DFT (r2SCAN) run on NbWSe4 (space group P-6m2), using the NbWS4 cell parameters finished: electronic density of states near the Fermi level (within about 0.2 eV) = 0.418 states/eV per atom
DFT (LDA) run on InGaSb2 (space group Pm) finished: volume per atom = 31.1 A^3/atom